Simulation summary

tetragonal Os<sub>2</sub>SrSi<sub>2</sub> in I4/mmm, #139 / Meep, on r2SCAN / image contrast of the mask's dense lines: 95.9 % / best focus (BF) difference between two pitches on the photomask: 6.3 nm
orthorhombic NiMoB<sub>2</sub> in Pnma, #62 / Meep, on r2SCAN / image contrast of the mask's dense lines: 96.4 % / best focus (BF) difference between two pitches on the photomask: 5.6 nm
hexagonal InHf<sub>2</sub>B<sub>2</sub> in P-6m2, #187 / Meep, on r2SCAN / image contrast of the mask's dense lines: 96.0 % / best focus (BF) difference between two pitches on the photomask: 6.3 nm
trigonal BiLa<sub>9</sub>P<sub>6</sub>S<sub>2</sub> in P-3m1, #164 / Meep, on r2SCAN / image contrast of the mask's dense lines: 96.5 % / best focus (BF) difference between two pitches on the photomask: 5.9 nm
Re3Ni in P63/mmc / Meep, on r2SCAN / image contrast of the mask's dense lines: 91.0 % / best focus (BF) difference between two pitches on the photomask: 12.1 nm
monoclinic NiWB<sub>2</sub> in C2/m, #12 / Meep, on r2SCAN / image contrast of the mask's dense lines: 96.0 % / best focus (BF) difference between two pitches on the photomask: 5.7 nm
rhombohedral BiY<sub>2</sub>La<sub>7</sub>P<sub>6</sub>S<sub>2</sub> in R-3, #148 / Meep, on r2SCAN / image contrast of the mask's dense lines: 95.9 % / best focus (BF) difference between two pitches on the photomask: 5.6 nm
HfIrSn in P-62c / Meep, on r2SCAN / image contrast of the mask's dense lines: 93.9 % / best focus (BF) difference between two pitches on the photomask: 7.5 nm
cubic Nb<sub>4</sub>ZnS<sub>8</sub> in F-43m, #216 / Meep, on r2SCAN with the gap of HSE06 / image contrast of the mask's dense lines: 97.1 % / best focus (BF) difference between two pitches on the photomask: 5.2 nm
tetragonal Al<sub>3</sub>Os<sub>2</sub>MnGe<sub>2</sub> in P4/mmm, #123 / Meep, on r2SCAN / image contrast of the mask's dense lines: 93.6 % / best focus (BF) difference between two pitches on the photomask: 6.3 nm
Al4GeTe in P4/nmm / Meep, on r2SCAN / image contrast of the mask's dense lines: 92.9 % / best focus (BF) difference between two pitches on the photomask: 17.3 nm
HfMnNi4Ga2 in R-3m / Meep, on r2SCAN / image contrast of the mask's dense lines: 94.5 % / best focus (BF) difference between two pitches on the photomask: 8.0 nm